Calculated properties

Zr4C3N [P63/mmc, No. 194] was studied in r²SCAN, where its theoretical density equals 6.63 g cm⁻³, its energy above the lowest-energy combination of other phases equals 86 meV per atom, its crystal binding energy relative to isolated atoms equals 7.49 eV/atom and its density of states at the Fermi energy equals 0.13 per eV per atom. PbBiSbTe4 [R-3m] was studied in r²SCAN, where its theoretical density equals 7.06 g cm⁻³, its energy above the lowest-energy combination of other phases equals 7 meV per atom and its crystal binding energy relative to isolated atoms equals 2.67 eV/atom. Within r2SCAN+rVV10, Cs2SrSnI6 [P4/mmm] is found to have a theoretical density of 4.16 g cm⁻³, an energy above the lowest-energy combination of other phases of 53 meV per atom and a crystal binding energy relative to isolated atoms of 3.01 eV/atom. Cu5Li2S5 [P3m1, No. 156] was studied in GGA-PBEsol, where its theoretical density equals 4.47 g cm⁻³ and its density of states at the Fermi energy equals 0.50 per eV per atom. Within r2SCAN+rVV10, Cu2CsF5 [I41md, No. 109] is found to have a theoretical density of 4.62 g cm⁻³, an energy above the lowest-energy combination of other phases of 65 meV per atom and a crystal binding energy relative to isolated atoms of 3.81 eV/atom. Within GGA-PBE, CoLi2Cl4 [Cmmm, No. 65] is found to have a theoretical density of 2.62 g cm⁻³, an energy above the lowest-energy combination of other phases of 19 meV per atom and a crystal binding energy relative to isolated atoms of 3.31 eV/atom. As measured, Bi2O3 (P21/c) has a cohesive energy of 1735.6 kJ/mol, or 3.5977 eV per atom (298 K, standard enthalpy of atomisation). As measured, Bi2O3 (monoclinic, P21/c) has a density of 9200 kg/m³. Bi2O3 [Iba2, No. 45] was studied in r2SCAN+rVV10, where its theoretical density equals 9.11 g cm⁻³, its energy above the lowest-energy combination of other phases equals 19 meV per atom and its crystal binding energy relative to isolated atoms equals 4.05 eV/atom. AgBiO2 [R-3m] was studied in r²SCAN, where its theoretical density equals 7.88 g cm⁻³, its energy above the lowest-energy combination of other phases equals 102 meV per atom and its crystal binding energy relative to isolated atoms equals 3.47 eV/atom.